First-principles data

* gaseous (CF3)2CHOH, name: hexafluoroisopropanol: binary-encounter-Bethe (BEB) theory on Hartree-Fock orbitals with an ωB97M-V threshold (remark: not checked against measurements) electron-impact TICS at 200 eV 10.6 Å², electron-impact TICS at 500 eV 7.11 Å², electron-impact TICS at 1000 eV 4.56 Å²
* gaseous WF5(NCO), name: pentafluoro(isocyanato)tungsten: binary-encounter-Bethe (BEB) theory on Hartree-Fock orbitals with an ωB97M-V threshold (remark: not checked against measurements; Hartree-Fock's electronic state may differ from DFT's) electron-impact TICS at 200 eV 10.5 Å², electron-impact TICS at 500 eV 7.04 Å², electron-impact TICS at 1000 eV 4.51 Å²
* gaseous CrO3, name: chromium trioxide: binary-encounter-Bethe (BEB) theory on Hartree-Fock orbitals with an ωB97M-V threshold (remark: not checked against measurements; its ionization threshold is unsure; Hartree-Fock's electronic state may differ from DFT's) electron-impact TICS at 200 eV 5.91 Å², electron-impact TICS at 500 eV 3.86 Å², electron-impact TICS at 1000 eV 2.45 Å²
* gaseous PdF4, name: palladium tetrafluoride: binary-encounter-Bethe (BEB) theory on Hartree-Fock orbitals with an ωB97M-V threshold (remark: not checked against measurements; its ionization threshold is unsure; Hartree-Fock's electronic state may differ from DFT's) electron-impact TICS at 200 eV 6.83 Å², electron-impact TICS at 500 eV 4.69 Å², electron-impact TICS at 1000 eV 3.03 Å²
* gaseous SeOF3, name: trifluorooxoselenium: binary-encounter-Bethe (BEB) theory on Hartree-Fock orbitals with an ωB97M-V threshold (remark: not checked against measurements) electron-impact TICS at 200 eV 6.10 Å², electron-impact TICS at 500 eV 4.04 Å², electron-impact TICS at 1000 eV 2.57 Å²
* gaseous WF4Cl2, name: dichlorotetrafluorotungsten: binary-encounter-Bethe (BEB) theory on Hartree-Fock orbitals with an ωB97M-V threshold (remark: not checked against measurements; Hartree-Fock's electronic state may differ from DFT's) electron-impact TICS at 200 eV 10.7 Å², electron-impact TICS at 500 eV 6.83 Å², electron-impact TICS at 1000 eV 4.28 Å²
* gaseous [GaF3]2, name: gallium trifluoride dimer: binary-encounter-Bethe (BEB) theory on Hartree-Fock orbitals with an ωB97M-V threshold (remark: not checked against measurements; its ionization threshold is unsure) electron-impact TICS at 200 eV 9.59 Å², electron-impact TICS at 500 eV 6.82 Å², electron-impact TICS at 1000 eV 4.53 Å²
* gaseous CdF2, name: cadmium difluoride: binary-encounter-Bethe (BEB) theory on Hartree-Fock orbitals with an ωB97M-V threshold (remark: not checked against measurements) electron-impact TICS at 200 eV 5.49 Å², electron-impact TICS at 500 eV 3.72 Å², electron-impact TICS at 1000 eV 2.40 Å²